First-principles data

BaCaMgCl₆ (space group P3̄1c) by r2SCAN+rVV10 → valence-band separation Ev1 − Ev2 0.00 eV
Na₃AgF₆ (space group P2₁/c) by r2SCAN → average QTAIM charge of Na 0.91 e, average QTAIM charge of Ag 1.57 e, average QTAIM charge of F -0.72 e
Mg₃Au₈ (space group C2/m) by r2SCAN → calculated bandgap energy 0.00 eV
C14H10Br2Cu2N4 (space group C2/c) by r2SCAN+rVV10 → electron effective mass at 2° from the c axis 13 m_0, electron effective mass along b 18 m_0, electron effective mass at 2° from the normal to the bc plane 21 m_0